Within ωB97M-V//ωB97X-D3(BJ), the unimolecular decomposition of BeF2(g) to BeF(g) and F(g) (remark: not checked against measurements) is found to have a bond dissociation energy D_0 of 7.20 eV. Within ωB97M-V//ωB97X-D3(BJ), electron-impact ion-pair formation from gas-phase TaCl5(PH3) producing TaCl5⁻ and PH3⁺ (remark: not checked against measurements) is found to have a reaction threshold energy from thermochemistry at 0 K of 7.71 eV. Within r2SCAN meta-GGA, C on O's site next to interstitial Ga in beta-Ga2O3 (C2/m) (charge +1, on the Ga site with 4 O at 1.84 to 1.87 Å and the O site with 3 Ga at 1.84 to 1.94 Å) (remark: such values missed their lab check, which had only other elements) is found to have an initial-state ΔBE(Ga 2p) vs. defect-free crystal (single atom at r = 1.3 Å from defect center) of 0.21 eV, an initial-state ΔBE(Ga 2p) vs. defect-free crystal (single atom at r = 1.4 Å from defect center) of 0.58 eV, an average change in gallium 2p binding energy from its perfect-crystal value for 2 atoms 2.7 Å from the defect center (initial-state approximation) of -0.12 eV, an initial-state ΔBE(Ga 2p) vs. defect-free crystal (single atom at r = 3.6 Å from defect center) of 0.51 eV, an initial-state ΔBE(Ga 2p) vs. defect-free crystal (single atom at r = 3.8 Å from defect center) of 1.13 eV and an initial-state ΔBE(Ga 2p) vs. defect-free crystal (single atom at r = 3.9 Å from defect center) of 0.33 eV. Within RPBE//rev-vdW-DF2, the reaction BC* → B* + C* on Si-terminated tetragonal MoSi2(112) (remark: not checked against measurements; the surface itself rearranges; an adsorbed atom has sunk below the surface) is found to have a reaction energy for separately adsorbed reactants and products of 0.88 eV. Within rev-vdW-DF2//PBE0-D3(BJ), the gas-phase reaction Al(CH3CH(CH2)CH3)2(EtCp) → Al(CH3CH(CH2)CH3)(EtCp)(CH3) + CH3CHCH2 (remark: not checked against measurements) is found to have an enthalpy of reaction at 298 K of 76.4 kJ/mol. Within r2SCAN ΔSCF on HSE06 geometries, an Al atom (bonded to 3 N at 1.81 to 1.82 Å; 2.4 Å from the defect's centre; 5.9 Å into the Al0.25Ga0.75N from the interface at the Ga face (0001) of Al0.25Ga0.75N) at an N vacancy (charge +3; 6.1 Å into the Al0.25Ga0.75N from the interface at the N face (000-1) of Al0.25Ga0.75N) in a stack of Al2O3 layer on the (0001) surface of Al0.25Ga0.75N (remark: atoms' shifts narrowly missed their lab check; one small model of the interface; the glass has partly ordered; the frozen core made Al's shifts 12% off in test molecules) is found to have an Al 2p core-level shift relative to the same atom in the defect-free structure of 1.81 eV. wurtzite Al0.75Sc0.25N with Ga on 8.33% of the cation sites ((0001) film at +2% biaxial strain, one quasi-random Al32Sc12Ga4N48 cell, uniform polarization reversal through the layered hexagonal structure) was studied in r2SCAN meta-GGA (remark: the same calculation in r2SCAN+rVV10 missed its lab check; real films switch at far lower fields), where its Ec (intrinsic, max. path slope, forward) equals 20.5 MV/cm and its intrinsic coercive field from max. dE/dP along the path, backward switching equals 19.8 MV/cm. the elementary step SiF2* + * → SiF* + F* on Mo3Si(110) with Si termination was studied in optB88-vdW//rev-vdW-DF2 (remark: not checked against measurements), where its reaction energy for separately adsorbed reactants and products equals 0.20 eV. Within ωB97M-V//ωB97X-D3(BJ), gaseous S(O)H (name: hydridooxosulfur) is found to have an adiabatic EA of 1.22 eV. Within ωB97M-V//ωB97X-D3(BJ), the gas-phase dissociation HfCp2Br⁻ → HfCp2 + Br⁻ (remark: not checked against measurements; a ground state's spin is unsure) is found to have an energy change on dissociation at 0 K of 2.03 eV. The reaction Ge2H6 → GeH2* + H* + GeH3* (in which further bonds part too) on bare Si0.5Ge0.5(100), with buckled dimers (p(2×2)) (1.22 nm² cell) was studied in r2SCAN+rVV10 (remark: one random arrangement of the alloy; other bonds change too), where its length of the new Ge-Ge bond in the product equals 2.39 Å and its Ge–Si bond length of the newly formed bond in the product equals 2.39 angstrom. Within DFT (PBEsol), wurtzite ZnO with Ca on 8.33% of the cation sites ((0001) film at +1% biaxial strain, one quasi-random Zn44Ca4O48 cell, single domain) (remark: not checked against measurements) is found to have an elastic stiffness constant C11 of 189 GPa, an elastic stiffness constant C12 of 115 GPa, an elastic stiffness constant C13 of 103 GPa, an elastic stiffness constant C33 of 165 GPa and an elastic stiffness constant C44 of 37 GPa. The C_i-As_Si complex in Si (charge 0, spin 1/2, about Cs symmetry, nucleus: Si with 1 C at 1.85 Å and 3 Si at 2.35 to 2.44 Å, 1.85 Å from the atom with the most spin) was studied in HSE06 hybrid DFT (remark: sensitive to the k-mesh; the isotropic part lacks core polarization), where its smallest-magnitude principal value of the ²⁹Si hyperfine tensor equals 32.0 MHz, its middle principal silicon-29 HFC value by magnitude equals 34.5 MHz and its largest-magnitude principal value of the ²⁹Si hyperfine tensor equals 34.6 MHz. The reaction MoO2Cl2 → MoO2Cl2* (between the inhibitors) at a full inhibitor layer of acetylacetone (enol) (bound by Hacac → C5H7O2* + ½ H2; 3.4 per nm²), less one molecule per cell, on clean TiN(100) (1.78 nm² supercell) was studied in r2SCAN+rVV10 (remark: not checked against measurements), where its ΔE_rxn (separated reactants → adsorbed products) equals -4.34 eV. Within r2SCAN-D4//PBE0-D3(BJ), the gas-phase reaction GaH2(NiPr2) → GaH2(NHiPr) + propene (remark: not checked against measurements) is found to have an enthalpy of activation at 298 K (one step) of 275.9 kJ/mol. Within DD-PBE0 on r2SCAN geometries, an additional nickel atom in the amorphous SiO2 matrix (Fermi level at the middle of the band gap) (remark: not checked against measurements; a learned potential made the glass) is found to have a most stable charge state of 1 e. The reaction SiH2(g) + H* → SiH3* (insertion in a surface bond) at a surface Ga atom on H-covered (0001) surface of GaN (H-covered to 0.75 monolayer, 1.05 nm² periodic surface cell) was studied in r2SCAN+rVV10 (remark: a structure isn't fully relaxed), where its zero-point vibrational contribution to the energy of the activated complex, relative to the separated reactants equals 0.10 eV, its ZPE correction to the adsorption energy of the unreacted adsorbed state equals 0.11 eV and its zero-point vibrational energy (ZPVE) correction to the reaction energy of the product relative to the separated reactants equals 0.16 eV. Within RPBE on r2SCAN+rVV10 geometries, one Li atom on unsupported monolayer 1H-MoS2 with a 21.8° tilt boundary of pentagon-heptagon pairs, Mo-Mo bonded (remark: not checked against measurements) is found to have a ΔE‡ for passage through the sheet, relative to the landing site of 1.94 eV. an isolated pair of neutral In and Ta atoms (lowest electronic state found, spin-unrestricted) was studied in scalar-relativistic LDA (remark: unlike r2SCAN's), where its Nα − Nβ at R = 2.4 Å equals 4. An ordered monolayer of the carboxylic acid C3H6O2 (R-COOH → RCOO* + ½ H2, R = ethyl) on adsorbate-free Cu(111) surface (5.21 molecules per square nanometre, with 2 in the computational cell) was studied in optB88-vdW on rev-vdW-DF2 geometries (remark: not checked against measurements), where its monolayer formation energy per molecule from the uncoated substrate and the vapor (negative values favorable) equals -0.88 eV. Within ωB97M-V/SMD//B3LYP-D4, the attack of HF2⁻, accompanied by NH4⁺, that cleaves the Si–O bond of Si(OH)F2-OSiH3 (a molecular model of SiO2) in water (3 more waters included explicitly, 1 mol dm⁻³ etchant with its components already associated, proceeds associatively) (remark: this method missed its lab check) is found to have a Gibbs energy of activation at 25 °C taken as the largest increase from the reactants or any preceding minimum of 38.2 kJ/mol and a common logarithm of the transition-state theory (TST) rate per bond per second with 1 molar pre-associated etchant at 25 °C of 6.1. Within ωB97M-V/SMD//B3LYP-D4, the aqueous cleavage of the Zn-O bond of Zn(OH)(H2O)2-OIn(OH)2(H2O) (a cluster model of an oxide of In, Ga, Zn or Sn, such as IGZO or ITO) by acid hydrolysis with H3O⁺ (3 further explicit waters, etchant at 1 mol/L, hydrolysis) (remark: this method missed its lab check; the metal has fewer neighbors than in many solids, so may react far more easily than its film; the metal may hold too few waters; ωB97M-V's barriers on metals are below measured ones; forms with a further bridge, which can be much lower, were left out) is found to have a Gibbs energy of activation at 25 °C taken as the largest increase from the reactants or any preceding minimum of 31.9 kJ/mol and a log10 of the Eyring rate constant per bond (s⁻¹) at 25 °C and 1 M etchant of 7.2. Within DFT (PBEsol), polar orthorhombic (Pca21) HfO2 with Nd on 6.25% of the cation sites and compensating vacancies on 1.56% of the O sites ((001) film at -2% biaxial strain, one quasi-random Hf30Nd2O63 cell, single domain, axis 1 the long one and 3 along the polarization as counted from fluorite) (remark: not checked against measurements) is found to have an effective d33 of a film clamped by its substrate, along the film normal of -2.48 pm/V. The ligand transfer F* + SiCl(CH3)3 → Cl* + SiF(CH3)3, which hands Cl to a top Hf atom (originally bonded to 6 F) on HfF4(100) facet (1.52 nm² surface cell) was studied in RPBE//r2SCAN+rVV10 (remark: not checked against measurements), where its reactant adsorption energy before reaction (negative means binding) equals 0.21 eV, its energy change of reaction, separated reactants to products after desorption equals 0.01 eV, its final-state energy before desorption, relative to the separated reactants equals 0.17 eV and its product desorption energy equals -0.15 eV.